With r²SCAN, we obtain for a Ga atom (bonded to 4 O; 3.98 Å from the defect) at interstitial H (charge +1; as a hydroxyl; nearest metals Zn at 2.5 Å, Zn at 2.5 Å, Zn at 2.6 Å, In at 2.7 Å and In at 3.2 Å) in amorphous InGaZnO_x (In/Ga/Zn molar ratio 2/1/3) (remark: not checked against measurements; a learned potential made the glass; includes a lasting rearrangement of the glass; without the cell's charged background, about 0.2 eV higher per unit of positive charge; with the core hole its sign may differ) an initial-state Ga 1s binding-energy shift (relative to its element's mean in the defect-free film) of 0.32 eV and an initial-state Ga 1s binding-energy shift (relative to the same atom without the defect) of 0.03 eV. With r²SCAN, we obtain for a Ga atom (bonded to 4 O and 1 H; to 4 O without the defect; 1.97 Å from the defect) at interstitial H (charge -1; as H on metal; nearest metals Zn at 1.9 Å, Ga at 2.0 Å, In at 2.1 Å, In at 3.1 Å and In at 3.1 Å) in amorphous InGaZnO_x (In/Ga/Zn molar ratio 10/1/1) (remark: not checked against measurements; a learned potential made the glass; usually not the lowest form at this charge; without the cell's charged background, about 0.2 eV higher per unit of positive charge; with the core hole its sign may differ) an initial-state Ga 1s binding-energy shift (relative to its element's mean in the defect-free film) of 0.09 eV and an initial-state Ga 1s binding-energy shift (relative to the same atom without the defect) of 0.04 eV.